PET-OMAD-S (machine-learned potential) gives Se incorporated on the Sb sublattice (Se_Sb) (site 2 of 7) in ordered AlAs₀.₁₂₅Sb₀.₈₇₅ (space group P3m1) (substituted fraction x = 1/21) an energy of substitution of -0.7 eV.

r2SCAN+D4 gives Cu incorporated on the Hg sublattice (Cu_Hg) in HgSe (space group P4₂/mnm) (substituted fraction x = 1/16) an energy of substitution of 0.6 eV.

DFT (PBEsol) gives Au incorporated on the Hg sublattice (Au_Hg) (site 1 of 4) in CdHg₄Zn₃Te₈ (space group Cm) (substituted fraction x = 1/12) an energy of substitution of 0.6 eV.

DFT (PBEsol) predicts that Y incorporated on the La sublattice (Y_La) in LaPdSi (space group P2₁3) (substituted fraction x = 1/8) has an energy of substitution of 0.0 eV.

DFT (PBEsol) gives La incorporated on the Y sublattice (La_Y) in YGa₃ (space group Pm3̄m) (substituted fraction x = 1/8) an energy of substitution of 0.4 eV.

r2SCAN meta-GGA gives Bi incorporated on the Sb sublattice (Bi_Sb) (4-fold site) in Sr₂PdCu₄Sb₃ (space group C222) (substituted fraction x = 1/9) an energy of substitution of 0.6 eV.

r2SCAN meta-GGA gives Pb incorporated on the Al sublattice (Pb_Al) (11-fold site) in MgPtAl₅ (space group P4/mmm) (substituted fraction x = 1/20) an energy of substitution of 1.4 eV.

r2SCAN+rVV10 gives Ni incorporated on the Ge sublattice (Ni_Ge) in MnCo₂Ge (space group Fm3̄m) (substituted fraction x = 1/8) (remark: doubtful: it includes the strain energy of another functional's geometry) an energy of substitution of 1.4 eV.

r2SCAN+rVV10+SOC gives Pd incorporated on the Au sublattice (Pd_Au) in Au₁₂Ge (space group Im3̄) (substituted fraction x = 1/24) (remark: doubtful: it includes the strain energy of another functional's geometry) an energy of substitution of -0.5 eV.

PET-OMat-S (machine-learned potential) predicts that In incorporated on the Al sublattice (In_Al) in YSc₂Al (space group P4mm) (substituted fraction x = 1/8) has an energy of substitution of -0.1 eV.

r2SCAN meta-GGA predicts that C incorporated on the N sublattice (C_N) (3-fold site) in Hf₃N₂O₃ (space group Cmc2₁) (substituted fraction x = 1/8) (remark: doubtful) has an energy of substitution of 4.6 eV.

HSE06 hybrid DFT predicts that Si incorporated on the N sublattice (Si_N) (next to 1 Al, 4 Sc and 1 Y) in YSc₂AlN₄ (space group Cmmm) (substituted fraction x = 1/16) (remark: doubtful: it includes the strain energy of another functional's geometry) has an energy of substitution of 7.3 eV.

AM05 gives In incorporated on the Sn sublattice (In_Sn) in Sr₂SnO₄ (space group Cmce) (substituted fraction x = 1/4) (remark: doubtful: it includes the strain energy of another functional's geometry) an energy of substitution of 2.7 eV.

N12 predicts that Fe incorporated on the Cu sublattice (Fe_Cu) in LaScCu₄ (space group Cmmm) (substituted fraction x = 1/16) (remark: doubtful: it includes the strain energy of another functional's geometry) has an energy of substitution of 0.9 eV.

r2SCAN meta-GGA predicts that Cu incorporated on the Au sublattice (Cu_Au) in Pd₂AuGa₂ (space group P4/mbm) (substituted fraction x = 1/6) has an energy of substitution of 0.4 eV.

DFT (PBEsol) gives Cd incorporated on the Al sublattice (Cd_Al) (next to 11 Mo and 1 Nb) in NbMo₁₁Al₄ (space group Amm2) (substituted fraction x = 1/8) an energy of substitution of 2.2 eV.